First-principles data

compound  space group  system  theory  strain energy Es [meV/atom]  uniaxial stress (tension positive) [GPa]
ordered Sn0.75Ge0.25O2  Immm  -1.5% strain applied along the [010] axis  DFT (PBE)  2.737  -4.713